When In2B2N3As (Pmm2) is calculated with PET-OMat-S (machine-learned potential) (remark: without LO-TO splitting), the ω_max(Γ) is 865 cm^-1.